Calculated properties

| Compound | Symmetry | System | Functional | Remark | Computed band gap [eV] |
|---|---|---|---|---|---|
| trigonal PbSrTe₂ | P-31m, No. 162 | - | r2SCAN | - | 1.02 |
| orthorhombic ordered SnSe₁.₅Te₀.₅ | Pmn2₁, No. 31 | - | HSE12s | - | 0.29 |
| cubic CGa₂Nb₃ (001) | P4₁32, No. 213 | 3.5 Å thin film | HISS+SOC | - | 0.00 |
| orthorhombic Co₂Si₂Yb | Fmmm, No. 69 | - | HSE06 | - | 0.00 |
| monoclinic CaHfLa₂O₆ (010) | P2₁/c, No. 14 | 6.0 Å thin film | HSE06 | - | 4.27 |
| Au5Al | - | (10-10) film, about 13 Å thick ({11-20} on the underlying hexagonal axes) | HSE06 | - | 0.00 |
| tetragonal CoIr₂Zn (100) | I-4m2, No. 119 | 5.5 Å thin film | PBEsol | - | 0.00 |
| Ni5O8 | C2/m | - | HSE06 | not the ground state | 1.96 |